Simulation summary

Within DFT (r2SCAN), an Ag(Hf) center in t-HfO2 is found to have a distance from the Ag atom to its nearest neighbour, O (charge -4) of 2.37 Å and a displacement of the Ag atom from the lattice site (charge -4) of 0.02 Å. An Ag(Li) center in ferroelectric LiNbO3 (R3c, #161) was studied in DFT (r2SCAN), where its distance from the Ag atom to its nearest neighbour, O (charge 0) equals 2.18 Å and its displacement of the Ag atom from the lattice site (charge 0) equals 0.46 Å.